crystal, space group, case, functional, remark, result
InGaSn2, P4/mmm, "Zn substituting for Ga, 1 in 8", r2SCAN meta-GGA, "doubtful: the cells may differ in a second way, such as a distortion that only some of them made, so their differences needn't come from the stated change", mean distance between the dopant and its 12 nearest neighbours 3.183 Å; relative change in volume per atom -0.364 %
Ni4ZnAl3(110) surface, P4/mmm, 10.1 Å film, HSE12, -, "near-Fermi-level density of states (DOS, window half-width ≈ 0.2 eV) 0.367 states/eV per atom"
Ga3BN3P(11-20) surface, P3m1, 4.8 Å film, WC, doubtful: it includes the strain energy of another functional's geometry, surface energy per unit area 1.7 J m-2
Hf4AuC2S, P-6m2, "neutral interstitial Kr atom, 32-atom cell, from the pure elements", r2SCAN meta-GGA, doubtful: it includes the strain energy of another functional's geometry, E_form 7.6 eV